DFT results

* Pt6AgSb (space group Fm-3m): HSE06 average volume per atom 15.9 Å3/atom
* Sc2S2O6ClF (space group Pm), on the lattice of Sc2Se2O6ClF: r²SCAN ε(0) 9.2